formula, case, functional, "distance from the P atom to its nearest neighbour, C (charge +3) [Å]", "distance from the P atom to its nearest neighbour, C (charge +1) [Å]", "distance from the P atom to its nearest neighbour, C (charge -1) [Å]"
4H-SiC, P interstitial, DD-RSH-CAM, 1.80, 1.78, 1.75